Simulation summary

formula & symmetry & functional & result \\
\hline
Ta5NiP2 & Ima2 & DFT (r2SCAN) & formation energy -0.69 eV per atom \\
Be3 Cu1 Na2 P3 & Cmcm & r2SCAN+rVV10 & shear modulus 36.7 GPa; Young's modulus 89.5 GPa \\